First-principles data

Sb2Se2Te (space group R3m), -1% uniaxial strain along [0001] by r2SCAN+D3(BJ) => wavenumber of the lowest-lying optical phonon at the Brillouin zone centre (negative if imaginary) 46.06 cm^-1
orthorhombic CrIrSe (space group Cmcm, orthorhombic), on the lattice of CrIrTe by r2SCAN+D3(BJ) => wavenumber of the lowest-lying optical phonon at the Brillouin zone centre (negative if imaginary) 84.31 cm^-1
rhombohedral AlGeSb (space group R-3m, rhombohedral) by GGA-PBEsol (remark: metallic, and in good metals electrons carry most of the heat; the lattice part leaves out scattering by electrons, so may be too high) => wavenumber of the lowest-lying optical phonon at the Brillouin zone centre (negative if imaginary) 39.73 cm^-1, direction-averaged lattice contribution to the thermal conductivity at 300 K 17.54 W/mK, κL perpendicular to c at 300 K 19.25 W/mK, c-axis κ_lat at 300 K 14.11 W/mK, κl,avg (300 K, no isotope scattering) 18.16 W/mK
tetragonal Fr2WOCl5 (space group I4mm, tetragonal) by HSE06 => wavenumber of the lowest-lying optical phonon at the Brillouin zone centre (negative if imaginary) 21.04 cm^-1
tetragonal ordered Cd0.5Hg0.5O (space group I-42d, tetragonal) by GGA-PBEsol => wavenumber of the lowest-lying optical phonon at the Brillouin zone centre (negative if imaginary) 32.90 cm^-1
trigonal ordered W0.5Mo0.5S1.5Se0.5 (space group P3m1, trigonal), +3.6% uniaxial strain along [0001], other dimensions held by r2SCAN+D3(BJ) => wavenumber of the lowest-lying optical phonon at the Brillouin zone centre (negative if imaginary) 21.70 cm^-1
Mg3ZnSe4 (space group P-43m) by r²SCAN => wavenumber of the lowest-lying optical phonon at the Brillouin zone centre (negative if imaginary) 79.10 cm^-1, mean high-frequency relative permittivity 4.702, polarization-averaged long-wavelength refractive index 2.168, optical birefringence (extraordinary minus ordinary) 0.000
H4NF-I, at 6 GPa by GGA-PBEsol => wavenumber of the lowest-lying optical phonon at the Brillouin zone centre (negative if imaginary) -63.95 cm^-1
trigonal CsCdTlCl6 (space group P312, trigonal) by GGA-PBEsol => wavenumber of the lowest-lying optical phonon at the Brillouin zone centre (negative if imaginary) 41.23 cm^-1
tetragonal Fe5Ni (space group P4/mmm, tetragonal), -1.5% uniaxial strain along [001] by r²SCAN (remark: not the ground state) => wavenumber of the lowest-lying optical phonon at the Brillouin zone centre (negative if imaginary) 75.62 cm^-1
orthorhombic CaLaAgSeTe2 (space group Cmcm, orthorhombic) by r²SCAN => wavenumber of the lowest-lying optical phonon at the Brillouin zone centre (negative if imaginary) 40.67 cm^-1
tetragonal ordered Mn2FeGe0.5Si0.5 (space group P-4m2, tetragonal), at 8 GPa by r²SCAN (remark: doubtful) => wavenumber of the lowest-lying optical phonon at the Brillouin zone centre (negative if imaginary) 148.0 cm^-1
rhombohedral ordered InP0.2Sb0.8 (space group R3m, rhombohedral) by GGA-PBEsol => wavenumber of the lowest-lying optical phonon at the Brillouin zone centre (negative if imaginary) 25.28 cm^-1, direction-averaged lattice contribution to the thermal conductivity at 300 K 8.023 W/mK, κL perpendicular to c at 300 K 8.573 W/mK, κl,avg (300 K, no isotope scattering) 8.056 W/mK
trigonal ordered Al0.25Ga0.75P0.75Sb0.25 (space group P3m1, trigonal) by GFN1-xTB (tight binding) => wavenumber of the lowest-lying optical phonon at the Brillouin zone centre (negative if imaginary) 30.08 cm^-1
NiSi2 (space group Fm-3m), -2.25% biaxial strain in the (110) plane by HISS => wavenumber of the lowest-lying optical phonon at the Brillouin zone centre (negative if imaginary) 316.4 cm^-1
Ta6C5 (space group C2/m) by MACE-MPA-0 (machine-learned potential) => wavenumber of the lowest-lying optical phonon at the Brillouin zone centre (negative if imaginary) 103.1 cm^-1
Hf3TiPb2 (space group Fmm2) by HSE06 => wavenumber of the lowest-lying optical phonon at the Brillouin zone centre (negative if imaginary) -54.47 cm^-1
Zr2Hf2CoIrSi4 (space group C222), on the lattice of Zr2Ta2CoIrSi4 by r²SCAN => wavenumber of the lowest-lying optical phonon at the Brillouin zone centre (negative if imaginary) 54.93 cm^-1
MgCdZn2TeSe3 (space group Cm), +1.5% shear strain between [010] and [001] by r²SCAN => wavenumber of the lowest-lying optical phonon at the Brillouin zone centre (negative if imaginary) 56.35 cm^-1, mean high-frequency relative permittivity 6.123, polarization-averaged long-wavelength refractive index 2.474
ZrTi2AlIn2 (space group I4/mmm) by PET-OMat-S (machine-learned potential) => wavenumber of the lowest-lying optical phonon at the Brillouin zone centre (negative if imaginary) 72.46 cm^-1
tetragonal MgAs2 (space group I4122, tetragonal), +1.8% shear strain between [110] and [001] by GGA-PBEsol => wavenumber of the lowest-lying optical phonon at the Brillouin zone centre (negative if imaginary) 73.43 cm^-1, direction-averaged lattice contribution to the thermal conductivity at 300 K 4.034 W/mK, κL perpendicular to c at 300 K 3.372 W/mK, c-axis κ_lat at 300 K 5.359 W/mK, κl,avg (300 K, no isotope scattering) 4.057 W/mK
In4Se3S2 (space group C2/m) by MACE-MPA-0 (machine-learned potential) => wavenumber of the lowest-lying optical phonon at the Brillouin zone centre (negative if imaginary) 52.09 cm^-1
orthorhombic V6Mo3ZnSn2 (space group Immm, orthorhombic), on the lattice of V6Mo3Al2Zn by GGA-PBEsol => wavenumber of the lowest-lying optical phonon at the Brillouin zone centre (negative if imaginary) -66.11 cm^-1
orthorhombic ordered In0.25Ga0.5Al0.25As (space group Pmm2, orthorhombic) by r²SCAN => wavenumber of the lowest-lying optical phonon at the Brillouin zone centre (negative if imaginary) 56.89 cm^-1, direction-averaged lattice contribution to the thermal conductivity at 300 K 21.51 W/mK, κl,avg (300 K, no isotope scattering) 21.70 W/mK
tetragonal Ta2W (space group I4/mmm, tetragonal) by EAM (force field) => wavenumber of the lowest-lying optical phonon at the Brillouin zone centre (negative if imaginary) 130.1 cm^-1
tetragonal ZrAuCu (space group I4mm, tetragonal) by r²SCAN => wavenumber of the lowest-lying optical phonon at the Brillouin zone centre (negative if imaginary) 117.3 cm^-1
monoclinic ordered Au2Sn0.5Si0.5Bi2 (space group Pm, monoclinic), +0.75% biaxial strain in the (001) plane by GGA-PBEsol => wavenumber of the lowest-lying optical phonon at the Brillouin zone centre (negative if imaginary) 11.94 cm^-1
orthorhombic CdZr3N (space group Pmmm, orthorhombic) by HSE06 => wavenumber of the lowest-lying optical phonon at the Brillouin zone centre (negative if imaginary) 92.11 cm^-1
monoclinic Sr6Ag3AlSn2 (space group C2, monoclinic), +2% uniaxial strain along [001] by r²SCAN => wavenumber of the lowest-lying optical phonon at the Brillouin zone centre (negative if imaginary) 30.61 cm^-1
Heusler TiCo2Al, +3.6% biaxial strain in the (001) plane by EAM (force field) => wavenumber of the lowest-lying optical phonon at the Brillouin zone centre (negative if imaginary) 163.8 cm^-1
orthorhombic ordered Hf0.25Zr0.75Pt2 (space group Immm, orthorhombic) by r²SCAN => wavenumber of the lowest-lying optical phonon at the Brillouin zone centre (negative if imaginary) -30.84 cm^-1
Al2In2PAsSb2 (space group Cm), -1.5% uniaxial strain along [100] by BEEF-vdW => wavenumber of the lowest-lying optical phonon at the Brillouin zone centre (negative if imaginary) 35.61 cm^-1